Simulation summary

| Formula | Space group | System | Functional | Result |
|---|---|---|---|---|
| Pt2HgZn | P4/mmm | - | r²SCAN | volume 15.9 Å3/atom |
| NaBa3S3Br | R3m | - | r²SCAN | volume 32.4 Å3/atom |
| Nb2NClF6 | Pma2 | - | r2SCAN+D4 | interchain Eb 106 meV/Å |
| Rb2Sn2O3 | R-3m | - | HSE | calculated smallest direct band-gap energy Eg,dir 1.79 eV; calculated E_gap with SO coupling 1.69 eV; density 4.58 g/cm^3; E_compound − E_competing phases -57 meV atom⁻¹ |
| Ag3Sn | Pm-3m | - | PBEsol with the coupling to phonons | Sommerfeld constant γ 3.97 mJ/(mol K²) |
| Ba2HfS4 | I4/mmm | - | HSE | calculated smallest direct band-gap energy Eg,dir 1.78 eV; calculated E_gap with SO coupling 1.62 eV |
| Na2Li3Cu2Ge2 | P-3m1 | wavelength: 633, thickness: 10 | PBE, from the optical spectrum | ωp,intra 3.75 eV |
| LiRhAs | Pnma | - | r²SCAN | density 6.63 g/cm^3; E_compound − E_competing phases -23 meV atom⁻¹; cohesive energy per atom 4.01 eV/atom; total density of states (TDOS) at EF 0.44 per eV per atom |
| ScGaSeS2 | Pmn21 | - | HSE | calculated smallest direct band-gap energy Eg,dir 2.75 eV |
| CsNa2P | Fm-3m | - | r2SCAN+rVV10 | density 3.28 g/cm^3; E_compound − E_competing phases 106 meV atom⁻¹; cohesive energy per atom 1.97 eV/atom |
| PbI2 | Pnma | - | r2SCAN+rVV10 | lowest zone-centre optical mode frequency 21 cm-1; maximum phonon frequency ω_max at Γ (with NAC) 120 cm-1; average polar-mode frequency ⟨ω⟩ 41 cm-1 |
| Li2AgBiSe3 | Cc | - | r2SCAN+rVV10 | heat of formation -0.74 eV/atom |
| La2In2Bi | P63/mmc | - | r2SCAN+rVV10 | heat of formation -0.82 eV/atom |
| SrGaSi | P-6m2 | - | r²SCAN | volume 23.8 Å3/atom |
| LaNi2P2 | I4/mmm | - | r²SCAN | heat of formation -1.06 eV/atom |
| Li2SiN2 | I-42d | - | HSE | calculated Eg 5.79 eV |